First-principles data

We ran RPBE on WIn$_{6}$O$_{12}$ in R-3 (compare: mixture) and found that its DFT-RPBE band gap energy E$_{g}$ is 1.67 eV.